compound	space group	system	method	lowest of the three local vibrational mode energies of O (host atoms fixed) [meV]	O vibrational energy ħω (middle of three modes, frozen host lattice) [meV]	energy of the highest of the three local vibrational modes of O in a frozen host lattice [meV]
Ta₂N	P3̄1m, no. 162	O bound to the N vacancy, lowest-energy N site, O coordinated to 6 Ta	r2SCAN	51	51	55